ZnScAlSe3Te [P1, #1] was studied in SCAN (remark: doubtful: it includes the strain energy of another functional's geometry), where its enthalpy of formation equals -1.02 eV per atom.

Within RPA@r²SCAN, InGaAl2N4 (indium gallium aluminum nitride) [Pmm2, #25] is found to have an enthalpy of formation of -0.92 eV per atom.

Within DFT (LDA), intermetallic Li2PdAl [F-43m, #216] is found to have an enthalpy of formation of -0.55 eV per atom.

intermetallic YAu2Ga3 [P6/mmm, #191] was studied in hybrid DFT (HSE06) (remark: doubtful: it includes the strain energy of another functional's geometry), where its enthalpy of formation equals -0.48 eV per atom.

Within r²SCAN+D3(BJ)-ATM, CaInAlSe4 (calcium indium aluminum selenide) [I-4, #82] (remark: doubtful: it includes the strain energy of another functional's geometry) is found to have an enthalpy of formation of -1.22 eV per atom.

CaYTeSe [R3m, #160] was studied in DFT-PBEsol, where its enthalpy of formation equals -1.72 eV per atom.

Within DFT-PBEsol, NaHgSbTe4 [I-4] is found to have an enthalpy of formation of -0.09 eV per atom.

Within MS0, ordered Ta0.5Nb0.5Au [P4/mmm, #123] is found to have an enthalpy of formation of -0.23 eV per atom.

NaMgBO3 [P-1] was studied in RPA@r²SCAN, where its enthalpy of formation equals -2.66 eV per atom.

intermetallic La2Ir2Zn [Immm, #71] was studied in hybrid DFT (HSE06) (remark: doubtful: it includes the strain energy of another functional's geometry), where its enthalpy of formation equals -0.73 eV per atom.

InGa4As5 [R3m] was studied in DFT (r2SCAN), where its enthalpy of formation equals -0.42 eV per atom.

Hf2VS2Se3Te [Cm, #8] was studied in r²SCAN+D3(BJ), where its enthalpy of formation equals -1.15 eV per atom.

ZrTaSi2Te2 [Imma, #74] was studied in rVV10, where its enthalpy of formation equals -0.50 eV per atom.

CaAuAlSi2 (calcium gold aluminum silicide) [I-4m2, #119] was studied in DFT (LDA) (remark: doubtful: it includes the strain energy of another functional's geometry), where its enthalpy of formation equals -0.46 eV per atom.

Within DFT (LDA), Sc3GeS2 [P-3m1] (remark: doubtful: it includes the strain energy of another functional's geometry) is found to have an enthalpy of formation of -1.70 eV per atom.

Ba2CrNbS4O2 [I4/mmm] was studied in hybrid DFT (HSE06) (remark: not the ground state), where its enthalpy of formation equals -1.91 eV per atom.

Within RPA@r²SCAN, CaSnTe2 [P4/mmm] is found to have an enthalpy of formation of -1.06 eV per atom.

Within PET-OMat-S (machine-learned potential), Na2Mg2SbP [P4mm, #99] (1/1 SL) is found to have an enthalpy of formation of -0.54 eV per atom.

HfSe2Br2 [C2/m, #12] was studied in vdW-DF-C09, where its enthalpy of formation equals -1.40 eV per atom.

Within DFT (r2SCAN), CdSnSe (cadmium tin selenide) [P3m1, #156] is found to have an enthalpy of formation of -0.22 eV per atom.

intermetallic Ca2Ag3 [P-3m1, #164] was studied in DFT (r2SCAN), where its enthalpy of formation equals -0.13 eV per atom.

Within hybrid DFT (HSE06), SrCa2Ga2As4 (strontium calcium gallium arsenide) [C2/m, #12] is found to have an enthalpy of formation of -0.92 eV per atom.

intermetallic Ti4Rh3Au5 [C2/m, #12] was studied in DFT-PBEsol, where its enthalpy of formation equals -0.46 eV per atom.

Within SG4, intermetallic Sr4AuGa [P4/mmm, #123] is found to have an enthalpy of formation of -0.34 eV per atom.

Within optB88-vdW, Ca3AuAl3Ge2 (calcium gold aluminum germanide) [P-62m, #189] (remark: doubtful: it includes the strain energy of another functional's geometry) is found to have an enthalpy of formation of -0.70 eV per atom.

Within DFT-PBEsol, La2RhAuC (lanthanum rhodium gold carbide) [P4/mmm, #123] is found to have an enthalpy of formation of -0.52 eV per atom.

intermetallic ZrVRu2 [Fm-3m, #225] was studied in AM05, where its enthalpy of formation equals -0.31 eV per atom.

Within RPA@r²SCAN, RbLi2VO4 (rubidium lithium vanadium oxide) [I-42m, #121] is found to have an enthalpy of formation of -2.34 eV per atom.

Within DFT-PBEsol, Cd3Sc3Bi3SeS2 [Cm, #8] is found to have an enthalpy of formation of -0.44 eV per atom.

BaZnGa3 [I-4m2] was studied in r²SCAN+rVV10, where its enthalpy of formation equals -0.47 eV per atom.

LiYBr4 (lithium yttrium bromide) [C2/m, #12] was studied in PET-MAD-S 1.6+D3(BJ) (machine-learned potential), where its enthalpy of formation equals -2.19 eV per atom.

Within r²SCAN+rVV10, intermetallic TiAuIn2 [P4/mmm, #123] (remark: doubtful: it includes the strain energy of another functional's geometry) is found to have an enthalpy of formation of -0.30 eV per atom.